Q: What does DFT (PBEsol) give for TaAlCo3Cu (R3m)?
A: The calculated band gap is 0.0 eV.

Q: What does HSE06 hybrid DFT give for Au5 Cu1 Sn6(10-10) (P-31m, no. 162) (slab thickness = 19.3 Å)?
A: The work function is 4.5 eV.

Q: What does DFT (PBEsol) give for F6 Mn1 Na1 Rb2(1 0 0) (I4/mmm, no. 139) (slab thickness = 5.9 Å)?
A: The ionization energy is 4.6 eV.

Task: estimate the optB88-vdW result for Au1 Ga3 Rh1(1 1 0) (C2/m, no. 12) (slab thickness = 13.1 Å).
Answer: calculated band gap 0.0 eV

Q: What does HSE06 hybrid DFT give for Ba3 La1 O4(1 0 0) (I4/mmm, no. 139) (slab thickness = 8.0 Å)?
A: The calculated band gap is 0.0 eV.

Q: What does DFT (PBEsol) give for Al2 Cu2 Pt1 Rh1 Ti2 (P-4m2, no. 115)?
A: The calculated band gap is 0.0 eV.

Q: What does DD-r²SCANH give for O8 Sn1 Zr3 (P-43m, no. 215)?
A: The calculated widest gap near the Fermi level is 6.424 eV and the calculated gap between filled and empty levels is 6.424 eV.

Q: What does r²SCAN+rVV10+SOC give for Mo2 Ta3 W4 (P-3m1, no. 164)?
A: The density of states within about 0.4 eV of the Fermi level is 0.480 states/eV per atom.